With r²SCAN, we obtain for tetragonal Fe4Ni5 [#139] a density of 8.54 g/cm³, an energy above competing phases of 30 meV/atom, a cohesive energy of 4.73 eV/atom and a states at Fermi level of 0.98 per eV per atom.

Calculations on triclinic GaSO3Cl2F [#2] with r²SCAN+rVV10 yield a density of 2.66 g/cm³, an energy above competing phases of 38 meV/atom and a cohesive energy of 3.78 eV/atom.

With r²SCAN, we obtain for orthorhombic Li4Nd3Ge4 [#71] a density of 5.59 g/cm³, an energy above competing phases of -10 meV/atom and a states at Fermi level of 0.23 per eV per atom.

Calculations on orthorhombic CuGaSb2 [#29] with r²SCAN+rVV10 yield a density of 6.69 g/cm³, an energy above competing phases of 157 meV/atom, a cohesive energy of 3.14 eV/atom and a states at Fermi level of 0.09 per eV per atom.

Calculations on monoclinic RbMn4O8 [#11] with r²SCAN yield a density of 5.06 g/cm³, an energy above competing phases of 4 meV/atom and a cohesive energy of 4.88 eV/atom.

With r²SCAN, we obtain for AcCdPO [P4/nmm] a density of 7.54 g/cm³, an energy above competing phases of -84 meV/atom and a cohesive energy of 4.70 eV/atom.

With r²SCAN, we obtain for orthorhombic Mg2AlSbN4 [#31] a density of 4.20 g/cm³, an energy above competing phases of 20 meV/atom and a cohesive energy of 4.39 eV/atom.

Experiment gives Sb2Se3 (orthorhombic, Pnma) a density of 5.8 g/cm³. With rev-vdW-DF2, we obtain for rhombohedral diantimony triselenide a density of 5.87 g/cm³, an energy above competing phases of -42 meV/atom and a states at Fermi level of 0.00 per eV per atom.